DFT results

[r2SCAN] RbCdBiBrCl5 (P1): mixing energy relative to RbCdBiBr6 and RbCdBiCl6 in the P312 structure = -0.433 meV per atom